First-principles data

Ni (111) on SrCuAs (0001) by r²SCAN+rVV10 with HSE06 band edges (remark: this method failed a lab check: a barrier's change between two metals on one substrate) → electron barrier 0.76 eV, hole barrier -0.24 eV